1. defect chalcopyrite Ga2MgSe4: DFT-r2SCAN E_f -0.94 eV atom⁻¹
2. Mo2NbSi6 [C222]: DFT-r2SCAN density 6.11 g/cm3, energy above the lowest-energy combination of other phases 32 meV/atom, cohesion energy 5.54 eV atom⁻¹, total DOS at the Fermi energy 0.25 per eV per atom
3. (10-12) La2NS surface [P6_3/mmc]: DFT-r2SCAN work function Φ 2.25 eV
4. Pt2CuB [Cmcm], (130) surface: DFT-r2SCAN r2SCAN molecular adsorption energy of H2O -0.52 eV